C14H12CdN4O5S2 (C2/c) | r2SCAN+rVV10 | shortest O–H distance: 0.97 Å | shortest C–H distance: 1.08 Å | shortest C–N distance: 1.17 Å | shortest C–O distance: 1.24 Å | minimum C–C interatomic distance: 1.38 Å | shortest C–S distance: 1.63 Å
Sn2InPd8 (C2/m) | r²SCAN | shortest Pd–Sn distance: 2.64 Å | shortest Pd–In distance: 2.72 Å
Bi2GaRbCs2 (Ibam) | r2SCAN+rVV10 | shortest Ga–Bi distance: 2.85 Å | shortest Rb–Bi distance: 3.67 Å | shortest Cs–Bi distance: 3.73 Å
RaCmCl5 (C2/c) | r2SCAN+rVV10 | shortest Cm–Cl bond length: 2.76 Å | shortest Ra–Cl distance: 3.24 Å
IrCoP (F-43m) | r²SCAN | shortest Co–P distance: 2.32 Å | shortest Ir–P distance: 2.32 Å
CrCoO4 (Pnma) | r2SCAN+U | shortest Cr–O distance: 1.61 Å | shortest Co–O distance: 1.99 Å
trirutile-type MnSb2O6 | r2SCAN+U | shortest Sb–O distance: 1.99 Å | shortest Mn–O distance: 2.11 Å
CuBiOS (C2221) | r²SCAN | shortest Cu–S distance: 2.13 Å | shortest Bi–O distance: 2.31 Å